amorphous InGaZnO4 of low density (5.24 g/cm³), O atom (bonded to 1 In, 1 Ga and 2 Zn at 1.86 to 2.22 Å), defect-free, quenched sample 2
functional: HSE06 on r2SCAN geometries
remark: such values missed their lab check; a learned potential made the glass
NQCC C_Q for ¹⁷O: -3.76 MHz